Computed values

Q: What does HSE06 hybrid DFT give for Se at a substitutional site in diamond-cubic germanium (Fd3̄m) (defect charge +1, spin magnetic moment 1 μ_B) (remark: from a small supercell, whose images affect the defect strongly)?
A: The distance from Se to Ge (the 3 nearest Ge) is 2.60 Å, the stretching force constant between Se and Ge (the 3 nearest Ge) is 2.1 eV/Å², the distance from Se to Ge (the 4th nearest Ge) is 2.60 Å and the stretching force constant between Se and Ge (the 4th nearest Ge) is 3.0 eV/Å².